Calculated properties

r2SCAN predicts that Rh7Ga3 in C2/m has an E_form of -0.41 eV/atom.